Computed values

Task: estimate the r2SCAN on r2SCAN+rVV10 geometries result for 2H-WS2:F (P63/mmc, [F] = 7.7×10²⁰ cm⁻³, 2.08% of S sites) (bulk layered crystal, periodic array of neutral dopants, at the undoped r2SCAN+rVV10 lattice, site symmetry m, no spin-orbit coupling) (remark: not checked against measurements; another form is close in energy, and other methods may prefer it; other states lie between the host-like edges).
Answer: calculated Eg(doped) − Eg(undoped), taken between host-like band edges 0.000 eV

Q: What does r2SCAN + T-matrix and Boltzmann transport give for Rh at a substitutional site in elemental silicon (Si) (charge -1, no free-carrier scattering) (remark: this method missed its lab check on dopants that give free carriers; rough, as its electronic state depends on the k-points; its structure depends on the supercell's size)?
A: The n_defect for a 10% reduction in κL at 300 K is 9.5e+17 cm⁻³ and the n_defect for a 50% reduction in κL at 300 K is 2.5e+19 cm⁻³.

Task: estimate the RPBE//r2SCAN+rVV10 result for the reaction N-Ta(NH2)2(NMe2)2* + NH3 → N-Ta(NH2)3(NMe2)* + HNMe2 (co-reactant's ligand exchange; following N-H* + Ta(NMe2)5 → N-Ta(NMe2)4* + HNMe2 and then N-Ta(NMe2)4* + NH3 → N-Ta(NH2)(NMe2)3* + HNMe2 and then N-Ta(NH2)(NMe2)3* + NH3 → N-Ta(NH2)2(NMe2)2* + HNMe2; the grafted Ta is bonded to one NH of the surface) on NH2/NH-terminated β-Si3N4(0001) (6.0 and 6.0 nm⁻², respectively) (1.50 nm² cell) (remark: r2SCAN+rVV10 missed its lab check on barriers).
Answer: reaction barrier with respect to the adsorbed initial state 1.21 eV, ΔE‡ relative to separated reactants 1.14 eV and back-reaction barrier from the surface-bound products 0.21 eV

Q: What does RPBE give for Mg_4 on clean β-Mo2N(001) (unreacted with the surface) (remark: the same calculation in r2SCAN+rVV10 missed its lab check; a larger cell may hold a lower, longer shape; the heaped form may be barely stable, or a saddle)?
A: The total energy difference, heaped or upright configuration minus flat-lying configuration is 1.53 eV.

Q: What does harmonic transition-state theory on rev-vdW-DF2 give for the surface reaction Al(CH3CH(CH2)CH3)3Cl(ads) + RuCl(CO)3(ads) → Al(CH3CH(CH2)CH3)2Cl(ads) + Ru(CH3CH(CH2)CH3)Cl(CO)3(ads) on RuAl(110) with Al/Ru termination (remark: this method missed its lab check on barriers; a much lower path may exist)?
A: The log10 of the forward rate constant in s⁻¹ at 200 °C, per site at unit coverages is -7.8, the log10 of the forward rate constant in s⁻¹ at 300 °C, per site at unit coverages is -3.9 and the log10 of the forward rate constant in s⁻¹ at 400 °C, per site at unit coverages is -1.2.

Q: What does HSE06 give for a Ga–vacancy defect pair (Ga_As–V_As) in gallium monoarsenide (GaAs) (charge +2, spin 1/2, about Cs symmetry, nucleus: As with 4 Ga at 2.39 to 2.47 Å, 3.98 Å from the atom with the most spin, mean of 2 alike) (remark: probably depends on the cell's size; the isotropic part lacks core polarization; in a test radical the isotropic part was over 25% off the all-electron value)?
A: The arsenic-75 hyperfine tensor eigenvalue with the smallest absolute value is -0.78 MHz, the ⁷⁵As hyperfine principal component A2 (ordered by magnitude) is 0.94 MHz and the largest-magnitude principal value of the ⁷⁵As hyperfine tensor is 18.6 MHz.

Task: estimate the r2SCAN with HSE06 band edges result for a substitutional Bi impurity at the In site in tetragonal ordered In0.5Al0.5P in P-4m2, tetragonal (in the growth that favours it most, with chemical potentials relative to the elements of 0 eV for Bi and -0.76 eV for In) (remark: not checked against measurements).
Answer: E_f(q = +2, EF = E_VBM) 0.17 eV, E_f(q = +1, EF = E_VBM) 0.55 eV, E_f(q = 0, EF = E_VBM) 1.50 eV and formation energy ΔEf with the Fermi level at the center of the bandgap 1.50 eV

Task: estimate the B2GP-PLYP-D3(BJ)//ωB97X-D3(BJ) result for e + MoF5(NiPr2) → NiPr2 + MoF5+ + 2e (dissociative ionization, gas phase) (remark: not checked against measurements).
Answer: thermochemical threshold Eth(0 K) 12.36 eV

Q: What does PBEsol on HSE06 geometries give for a P–H defect pair (P_Si–H_i) in tetragonal hafnium(IV) silicate (HfSiO4) in I4_1/amd, tetragonal (charge -1, spin 1/2, about C1 symmetry, nucleus: Si with 4 O at 1.63 to 1.64 Å, 3.32 Å from the atom with the most spin) (remark: this charge is never the stable one)?
A: The Voronoi spin population of the atom is 0.021 electrons.

Q: What does r2SCAN on r2SCAN+rVV10 geometries give for a surface Cu atom (bonded to 9 Cu, and to S of the adsorbate; 0.1 Å above the adsorbate-free surface's top heavy atom; one of 2 alike) beside intact adsorbed Me2S2 on pristine copper (111) substrate (coverage 1.14 per nm²) (remark: at best metastable, as a reacted form is lower)?
A: The Cu Bader charge (ground state) is 0.08 e and the QTAIM charge of Cu in the presence of the core hole, including the hole's charge is 0.58 e.

Q: What does r2SCAN give for a Mg–vacancy defect pair (Mg_Ga–V_Ga) in gallium monophosphide (GaP) (in its lowest form at each charge) (remark: the pair may not be bound; not checked against measurements)?
A: The ΔV_rel (q = -4, EF = EV) is -3.4 Å³, the charge-state -4 relaxation volume, Fermi level pinned to the conduction band edge is 8.9 Å³, the biaxial strain coefficient of the defect formation energy ((001) plane, tensile positive), lowest value over all orientations, charge state -4, Fermi energy at the valence-band edge is 14 meV/%, the (dE_f/dε_∥)_max over orientations, (001) biaxial strain, tension positive, q = -4, EF = E_VBM is 36 meV/%, the strain derivative of the defect formation energy for uniaxial stress along [110] (tensile strain positive), charge state -4, EF at the VBM, minimum over defect orientations is 6 meV/% and the max. dE_f/dε over orientations (uniaxial stress ∥ [110], tensile ε > 0, q = -4, EF = E_VBM) is 23 meV/%.

Q: What does PBEsol give for diffusion of the Re_Ni-V_Ni complex in nickel (Ni) (path: the lowest for long-range travel) (remark: a rival form or path lies close; the same calculation in RPBE missed its lab check)?
A: The lowest eigenvalue of the saddle-point elastic dipole tensor relative to the orientation-averaged ground state (positive for lattice expansion) is -4.9 eV, the ΔP2 (ΔP1 ≤ ΔP2 ≤ ΔP3), principal values of the saddle-point elastic dipole minus the orientation-averaged ground-state dipole, positive = expansive is -1.5 eV and the maximum eigenvalue of the elastic dipole difference P_saddle − ⟨Pgs⟩, with ⟨ ⟩ the average over orientations (positive = expansive) is 6.6 eV.

Task: estimate the r2SCAN + T-matrix and Boltzmann transport result for a substitutional I impurity at the C site in 3C-carborundum (charge +1, no free-carrier scattering, 1e20 defects/cm³) (remark: this method missed its lab check on dopants that give free carriers; the defect's scattering is probably a little low; may not be converged in the phonon mesh).
Answer: lattice thermal conductivity at 300 K with defect scattering from force-constant changes only 261 W/m-K

Q: What does ωB97M-V//r2SCAN+rVV10 give for the reaction Ga* + 3 F* + CO(g) → Ga vacancy + GaF3(CO)(g) at a top Ga atom (originally bonded to 5 F) on five-coordinate site of GaF3(01-12) (2.01 nm² cell) (remark: not checked against measurements)?
A: The energy of the overall reaction per atom removed is 4.04 eV.

Task: estimate the HSE06 on r2SCAN geometries result for interstitial fluorine atom at a pure-edge Lomer dislocation in cubic germanium (Ge) in Fd-3m, cubic (Burgers vector 1/2⟨110⟩, line along ⟨110⟩, glide plane (001), core structure: 5/7 ring, one defect per 16.1 Å of line) (remark: the same calculation in r2SCAN missed its lab check in Si; an electronic state is unsure; the crystal between the cell's cores is strongly sheared).
Answer: binding energy to the dislocation in charge state +1 (positive = attractive) 1.15 eV and binding energy to the dislocation in charge state -1 (positive = attractive) 0.92 eV

Task: estimate the harmonic transition-state theory on rev-vdW-DF2 result for the reaction MoHCp(CO)3* → MoHCp(CO)2* + CO* on Mo(110) precovered with 11.4 O per nm² (1.75 nm² cell) (remark: this method missed its lab check on clean surfaces' barriers; a bond is so stretched that an adsorbate may be little more than its pieces; it may split as it lands; the layer has a lower arrangement that the search missed; may be too fast, as any rise to the separated fragments isn't counted).
Answer: log10 of the forward rate coefficient in s⁻¹ at 200 °C 7.5, log10 of the forward rate coefficient in s⁻¹ at 300 °C 8.4 and log10 of the forward rate coefficient in s⁻¹ at 400 °C 9.0

Task: estimate the TASK on r2SCAN geometries result for Zn2SnO4 (P4122) with Ce on 12.5% of the Zn sites (3.1×10²¹ cm⁻³) (periodic array of neutral dopants, site beside 4 O, at the undoped r2SCAN lattice, no spin-orbit coupling) (remark: not checked against measurements).
Answer: energy shift of the top of the valence band on doping, with the cores of the host atoms lined up -0.117 eV, spectral weight retained by the valence band edge 83 %, Ce character of the VBM 0.5 %, VBM spin splitting (minority − majority) 0.001 eV, shift of the conduction band minimum on doping, referenced to the host atomic cores -0.021 eV and unfolded spectral weight of the conduction band minimum 84 %

Q: What does HISS give for a substitutional Zr impurity at the Al site in α-aluminium oxide (net spin 1 μB at charge 0 and 2 μB at charge -1)?
A: The configuration coordinate displacement ΔQ for the 0/-1 transition is 1.21 amu^½ Å and the maximum atomic displacement between charge states 0 and -1 is 0.09 Å.

Q: What does r2SCAN ΔSCF on r2SCAN+rVV10 geometries give for an O atom (bonded to C, and to Ga of the surface) of intact adsorbed Mo(CO)6 on clean GaN(10-10) (coverage 1.01 per nm²) (remark: not checked against measurements)?
A: The ΔEB(O 1s) vs. O bonded to C in gas-phase molybdenum hexacarbonyl is -2.90 eV, the initial-state part of the O 1s shift (relative to O bonded to C in gaseous hexacarbonylmolybdenum) is -1.32 eV and the final-state (screening) part of the O 1s shift (relative to O bonded to C in gaseous hexacarbonylmolybdenum) is -1.58 eV.

Task: estimate the PBEsol result for monoclinic (P21/c) HfO2 with Gd on 6.25% of the cation sites and compensating vacancies on 1.56% of the O sites (clamped to the polar phase's (111) plane at 0% biaxial strain, in its own lowest orientation, one quasi-random Hf30Gd2O63 cell) (remark: not checked against measurements; the monoclinic phase is strongly distorted).
Answer: total energy relative to the ferroelectric orthorhombic (Pca2_1) film 31.5 meV per formula unit

Q: What does HSE06 on r2SCAN geometries give for an O atom (bonded to 2 In, 1 Ga and 1 Zn; 3.47 Å from the defect) at an O vacancy (charge 0; the missing O was bonded to 2 In, 1 Ga and 1 Zn; nearest metals Zn at 1.7 Å, Ga at 1.7 Å, In at 2.4 Å, In at 2.4 Å and Ga at 3.3 Å) in non-crystalline In–Ga–Zn oxide with [In]:[Ga]:[Zn] = 4:1:1 (remark: such values missed their lab check; a learned potential made the glass)?
A: The ¹⁷O quadrupole coupling constant (C_Q) is -2.81 MHz.

Q: What does HSE06 give for a Ga–Mg defect pair (Ga_Al–Mg_Al) in aluminium nitride (AlN) (charge 0, spin 1/2, about Cs symmetry, nucleus: N with 3 Al at 1.88 to 1.89 Å and 1 Ga at 1.95 Å, 2.99 Å from the atom with the most spin)?
A: The atomic p spin population ρp (PAW sphere) is 0.047 electrons.

Task: estimate the r2SCAN+rVV10 result for hexafluorobutadiene adsorbed on bare TiN(111), ending in Ti (coverage 1.08 per nm², intact) (remark: the slab's magnetism is unchecked; the slab's magnetism is probably much exaggerated; at best metastable, as a reacted form is lower in r2SCAN+rVV10).
Answer: shortest interfacial F-Ti bond, adsorbate F to substrate Ti 2.32 Å, largest Δr(C–F) upon adsorption 0.045 Å and largest Δr(C–C) upon adsorption -0.012 Å

Task: estimate the r2SCAN ΔSCF on HSE06 geometries result for an added P atom (bonded to 2 O at 1.61 to 1.62 Å and 1 Si at 2.34 Å; 1.5 Å into the amorphous SiO2 from the interface) at a Si dangling bond (backed by two O and one Si) with P in place of the Si (charge 0; 1.5 Å into the amorphous SiO2 from the interface) in a stack of SiO2 on Si(110) (remark: atoms' shifts narrowly missed their lab check; one small model of the interface).
Answer: P 2p3/2 BE (vs. Si VBM, calibrated to one measured peak) 131.12 eV

Task: estimate the r2SCAN result for a •N≡Ga2Al dangling bond with an added F, near the interface of Si3N4 on polar-face Al0.25Ga0.75N (1.1 Å into the Al0.25Ga0.75N from interface 2, the N face, (000-1), of Al0.25Ga0.75N against Si3N4) (remark: one site in one model; the site was built around H, so may be tight; a lower structure may be missing; a nearby site is lower; a lower state of another sort isn't counted; not checked against measurements).
Answer: energy gained by binding F, relative to interstitial F 6.0 Å into Al0.25Ga0.75N, for EF at the Al0.25Ga0.75N valence-band edge 2.51 eV

Q: What does r2SCAN give for an O vacancy in the interfacial region between HfO2 and the In-terminated InP(001) substrate (2.1 Å into the amorphous HfO2 from interface 1, the upper cation-terminated (001) face of InP against HfO2, at a site bonded to 3 Hf) (remark: one site in one model; shallow levels aren't counted; includes a wider rearrangement of the stack; a lower structure may be missing)?
A: The charge state with the lowest formation energy at every Fermi level in the InP gap is 2 e.

Task: estimate the B3LYP-D4/C-PCM result for the second transition state of Si-Si bond rupture in SiH(SiH3)2-SiH3, modelling silicon, by HF2⁻(aq) (no further explicit waters, etchant at 1 mol/L, direct path with no adduct; at this point: H transfer).
Answer: Si(central)–Si(leaving) bond length 3.717 Å and magnitude of the imaginary wavenumber 415 1/cm

Task: estimate the HSE06 on r2SCAN+rVV10 geometries result for Mg and Si co-doped wurtzite AlN (16.7% and 16.7% of cation sites, respectively) ((0001) film at +2% biaxial strain, one quasi-random Al32Mg8Si8N48 cell, uniform polarization reversal through the layered hexagonal structure).
Answer: calculated band gap Eg (at the transition state) 4.24 eV

Task: estimate the harmonic transition-state theory on rev-vdW-DF2 result for the reaction Ti(N(CH3)2)3(Cp)* → Ti(N(CH3)2)2(Cp)* + N(CH3)2* on Si-terminated C54-TiSi2(111) precovered with 3.3 N(CH3)2 per nm² (1.82 nm² cell) (remark: this method missed its lab check on clean surfaces' barriers; may be too fast, as any rise to the separated fragments isn't counted).
Answer: log10 of the forward rate coefficient in s⁻¹ at 200 °C -9.3, log10 of the forward rate coefficient in s⁻¹ at 300 °C -5.8, log10 of the forward rate coefficient in s⁻¹ at 400 °C -3.3 and log10 of the unblocked reaction probability per gas-surface encounter at 300 °C (no blocking by the layer) -18.6

Q: What does rev-vdW-DF2 give for the reaction Ru(CH3)Cp(CO)2* → RuCp(CO)2* + CH3* on Ru(0001) precovered with 6.3 CH3 per nm² (1.59 nm² cell) (remark: this method missed its lab check on clean surfaces' barriers; the layer rearranges into a higher form than its reference, and a lower one may exist; the search may have missed a lower arrangement of the layer)?
A: The Ea from the adsorbed reactant is 0.80 eV and the ETS(covered) − ETS(clean), both relative to the gas phase is 1.98 eV.

Q: What does r2SCAN give for Y,Ta-codoped polar orthorhombic HfO2 (Pca2₁) with 6.25% Y and 6.25% Ta on the cation sites (clamped to the polar phase's (001) plane at +2% biaxial strain, in its own lowest orientation, one quasi-random Hf28Y2Ta2O64 cell) (remark: not checked against measurements)?
A: The total energy relative to the ferroelectric orthorhombic (Pca2_1) film is -12.6 meV per formula unit.

Task: estimate the transition-state theory on HSE06-D3(BJ)//r2SCAN+rVV10 with a ωB97M-V cluster correction result for the reaction Si-O-H* + Ti(OMe)4 → Si-O-Ti(OMe)3* + MeOH (next cycle's ligand exchange; following O-H* + SiCl4 → O-SiCl3* + HCl and then O-SiCl3* + H2O → O-SiCl2(OH)* + HCl and then O-SiCl2(OH)* + H2O → O-SiCl(OH)2* + HCl and then O-SiCl(OH)2* + H2O → O-Si(OH)3* + HCl; the grafted Si is bonded to one O of the surface) on α-cristobalite SiO2(101) surface with 4.9 single silanol groups/nm² (1.63 nm² cell) (remark: r2SCAN+rVV10 missed its lab check on barriers; the products lie above the transition state).
Answer: log10 k for the surface reaction of the adsorbed reactant (k in s⁻¹, 100 °C) 10.4, log10 k for the surface reaction of the adsorbed reactant (k in s⁻¹, 200 °C) 11.0, log10 k for the surface reaction of the adsorbed reactant (k in s⁻¹, 300 °C) 11.3 and log10 k for the surface reaction of the adsorbed reactant (k in s⁻¹, 400 °C) 11.6